Compound & Symmetry & Theory & Result \\
\hline
TcFe3O6 & R32 & r²SCAN+U & density 5.71 g/cm³ \\
CuMnSc2O5 & P-6m2 & r²SCAN+U & density 4.45 g/cm³ \\
CoGaB & Cmcm & r2SCAN & density 7.38 g/cm³ \\
ZnSr2I6 & C2/m & r2SCAN & density 4.14 g/cm³; signed distance to the hull of all other phases (positive above) 43 meV/atom; E_coh per atom 2.90 eV/atom \\
B9C3F15 & R-3 & rev-vdW-DF2 & density 2.01 g/cm³; signed distance to the hull of all other phases (positive above) 44 meV/atom \\
Fe2NiLi2O5 & P-1 & r²SCAN+U & density 4.83 g/cm³; signed distance to the hull of all other phases (positive above) 20 meV/atom \\
SnCuTi2 & P6_3/mmc & r2SCAN & density 6.75 g/cm³; signed distance to the hull of all other phases (positive above) 120 meV/atom; E_coh per atom 4.33 eV/atom; N(E_F) 0.62 per eV per atom \\
AlRu34O2 & P3m1 & r2SCAN & density 11.76 g/cm³; signed distance to the hull of all other phases (positive above) 96 meV/atom; E_coh per atom 6.19 eV/atom; N(E_F) 0.75 per eV per atom \\
Be4SiP4 & P-42m & SCAN & density 2.37 g/cm³ \\
IrPdLa2O6 & P2_1/m & r2SCAN & density 8.30 g/cm³; E_coh per atom 5.86 eV/atom \\
ZnHgF4 & Cmc2_1 & r2SCAN & density 7.08 g/cm³; E_coh per atom 2.89 eV/atom \\
Mn2ReGeC & P4/mmm & r2SCAN & density 9.91 g/cm³; signed distance to the hull of all other phases (positive above) 228 meV/atom; E_coh per atom 4.98 eV/atom; N(E_F) 0.64 per eV per atom \\